According to r2SCAN, Pt2Cu3 (R-3m) (+1.2% isotropic strain within the (0001) plane) has a frequency of the lowest Γ-point optical mode (negative values denote imaginary frequencies) of 47.52 cm⁻¹.
According to r²SCAN+D3(BJ), InPS2Se2 (C2) has a frequency of the lowest Γ-point optical mode (negative values denote imaginary frequencies) of 54.74 cm⁻¹, a relative permittivity εr (electronic contribution, averaged over directions) of 5.921 and a static refractive index n(0) averaged over directions of 2.433.
At the MACE-MPA-0 (machine-learned potential) level, Sc3C2 (P-3m1) (external pressure of 15 GPa) (remark: doubtful: it relaxed to a cell whose proportions differ from the given one's by over 8%) shows a frequency of the lowest Γ-point optical mode (negative values denote imaginary frequencies) of 161.8 cm⁻¹.
According to r2SCAN, MgZn2O3 (P31m) has a frequency of the lowest Γ-point optical mode (negative values denote imaginary frequencies) of 112.2 cm⁻¹, a mean phonon thermal conductivity κph at a temperature of 300 K of 28.64 W/mK, an in-plane (⊥ c) lattice thermal conductivity at room temperature of 27.55 W/mK, a lattice thermal conductivity parallel to c (300 K) of 30.82 W/mK and an isotopically pure lattice thermal conductivity κ_pure at room temperature, averaged over x, y and z of 30.70 W/mK.
According to CHGNet 0.3.0 (machine-learned potential), WSnO4 (P213) has a frequency of the lowest Γ-point optical mode (negative values denote imaginary frequencies) of -37.16 cm⁻¹.
According to r2SCAN, WC-type niobium mononitride has a frequency of the lowest Γ-point optical mode (negative values denote imaginary frequencies) of 520.4 cm⁻¹.
According to LDA, titanium(IV) nitride (C2/m) has a frequency of the lowest Γ-point optical mode (negative values denote imaginary frequencies) of 155.9 cm⁻¹.
At the PBEsol level, BaCuGe3 (I4mm) shows a frequency of the lowest Γ-point optical mode (negative values denote imaginary frequencies) of 100.1 cm⁻¹.
At the PBEsol level, Ca2MgNSb (P4/mmm) shows a frequency of the lowest Γ-point optical mode (negative values denote imaginary frequencies) of 85.31 cm⁻¹.
According to r²SCAN+D3(BJ), HfSnPtSe6 (Cm) (on the lattice of TiSnPtSe6) has a frequency of the lowest Γ-point optical mode (negative values denote imaginary frequencies) of 47.83 cm⁻¹.
According to optB86b-vdW, IrCu (P4/nmm) has a frequency of the lowest Γ-point optical mode (negative values denote imaginary frequencies) of 115.7 cm⁻¹.
According to PBEsol, Mg2SSe (P3m1) has a frequency of the lowest Γ-point optical mode (negative values denote imaginary frequencies) of 69.08 cm⁻¹, a mean phonon thermal conductivity κph at a temperature of 300 K of 14.05 W/mK, an in-plane (⊥ c) lattice thermal conductivity at room temperature of 15.36 W/mK, a lattice thermal conductivity parallel to c (300 K) of 11.42 W/mK and an isotopically pure lattice thermal conductivity κ_pure at room temperature, averaged over x, y and z of 14.83 W/mK.
At the HSE06 level, BaSrPdGa (R3m) (at 2 GPa) shows a frequency of the lowest Γ-point optical mode (negative values denote imaginary frequencies) of 54.73 cm⁻¹.
At the PET-OMat-S (machine-learned potential) level, monoclinic gallium sesquisulfide (-1.5% uniaxial strain parallel to [010]) shows a frequency of the lowest Γ-point optical mode (negative values denote imaginary frequencies) of 15.22 cm⁻¹.
According to PET-OMat-S+D3(BJ) (machine-learned potential), NbOCl2Br (C2/m) has a frequency of the lowest Γ-point optical mode (negative values denote imaginary frequencies) of -121.3 cm⁻¹.
According to SevenNet-l3i5 (machine-learned potential), In5N4P (R3m) (external pressure of 10 GPa) has a frequency of the lowest Γ-point optical mode (negative values denote imaginary frequencies) of 27.70 cm⁻¹.